First-principles data

Q: What does PBEsol ΔSCF on r²SCAN+rVV10 geometries give for a surface Co atom (bonded to 9 Co, and to 2 C and Mo of the adsorbate; 0.2 Å above the adsorbate-free surface's top heavy atom) beside intact adsorbed Mo(CO)6 on clean Co(0001) (coverage 1.19 per nm²) (remark: its lab check passed, but had no case like this; its calibration, in a metal, may not carry over; at best metastable, as a reacted form is lower; about the mean of a spin-split line)?
A: The Co 2p3/2 core-electron binding energy (CEBE) from E$_F$ on a scale anchored to one measured line is 778.26 eV.